First-principles data

formula, symmetry, method, vt (polycrystal) [km s⁻¹], ΘD (elastic) [K]
Al2 Co5 La1, I4/mmm, GGA-PBEsol, 2.814, 401.0
Y3LuNi4Sb4, P-43m, GGA-PBEsol, 2.836, 343.2
As1 Br5 Cs1 Rb1, Imm2, PET-OMat-S (machine-learned potential), 1.105, 106.0
Al1 Cd3 Ga2 Sb3 Te3, Cm, PET-MAD-S 1.6 (machine-learned potential), 1.945, 203.4